{"compound": "CuAu-ordered Ga0.5In0.5P", "space_group": "No. 115", "system": "(001) in-plane biaxial strain of +2.4%", "method": "GGA-PBEsol", "lowest optical phonon frequency at Γ (imaginary shown as negative) [cm^-1]": 81.24}
{"compound": "AgGaSSe", "space_group": "Pm", "method": "GGA-PBEsol", "DOS near EF (about ±0.2 eV) [states/eV per atom]": 0.351}